First-principles data

A15 vanadium-gallium was studied in PBEsol, where its electronic density of states near the Fermi level (within about 0.4 eV) equals 1.482 states/eV per atom.
InFe<sub>2</sub> [P-3m1, No. 164] was studied in PBEsol+SOC, where its electronic density of states near the Fermi level (within about 0.4 eV) equals 0.566 states/eV per atom, its maximum site-projected spin moment equals 2.357 μ_B and its largest absolute orbital contribution to an atom's magnetic moment equals 0.059 μ_B.
Pd3CuAgSb [Pmmm] (1 + 1 superlattice) was studied in r2SCAN, where its electronic density of states near the Fermi level (within about 0.4 eV) equals 0.379 states/eV per atom.
LuY [P-6m2, No. 187] (1/1 SL) was studied in AM05, where its electronic density of states near the Fermi level (within about 0.4 eV) equals 1.632 states/eV per atom.
PtNiPd<sub>2</sub>Si<sub>2</sub> [P2<sub>1</sub>/m, No. 11] (4/4 SL) was studied in AM05 (remark: doubtful: the k-mesh, or the interpolation on it, may be too coarse), where its electronic density of states near the Fermi level (within about 0.4 eV) equals 0.226 states/eV per atom.
Within r2SCAN, Pd<sub>3</sub>Sc<sub>2</sub>Y [P4/mmm, No. 123] is found to have an electronic density of states near the Fermi level (within about 0.4 eV) of 0.624 states/eV per atom.
CuTa<sub>5</sub> [P4/mmm, No. 123] was studied in LDA, where its electronic density of states near the Fermi level (within about 0.4 eV) equals 1.028 states/eV per atom.
dipalladium silicide (Pd<sub>2</sub>Si) [Fm-3m, No. 225] was studied in PBEsol, where its electronic density of states near the Fermi level (within about 0.4 eV) equals 0.479 states/eV per atom and its highest Γ-point phonon frequency of the simulation cell equals 327.7 1/cm.
Within MS2, Al<sub>4</sub>IrCu [Pmmn, No. 59] (2/2 SL) is found to have an electronic density of states near the Fermi level (within about 0.4 eV) of 0.400 states/eV per atom.
Pd<sub>3</sub>Nb [Pmmn, No. 59] was studied in r2SCAN, where its electronic density of states near the Fermi level (within about 0.4 eV) equals 0.556 states/eV per atom.
Within r2SCAN, ordered V<sub>2</sub>In<sub>0.5</sub>Ga<sub>0.5</sub>C [P-3m1, No. 164] (2/2 SL) is found to have an electronic density of states near the Fermi level (within about 0.4 eV) of 0.608 states/eV per atom.
Nb4Te4SeS [Cm] (1 + 1 superlattice) was studied in WC, where its electronic density of states near the Fermi level (within about 0.4 eV) equals 0.405 states/eV per atom.